[r2SCAN+U] AgCuGaF6 (C2/c): ΔEf = -2.17 eV atom⁻¹
[r2SCAN] NaGdRe4O16·4H2O (P-4n2): ΔEf = -1.72 eV atom⁻¹
[r2SCAN] Co2Ni (C2/m): ΔEf = 0.01 eV atom⁻¹
[r2SCAN] Ca3GaP3 (Cmce): ΔEf = -1.18 eV atom⁻¹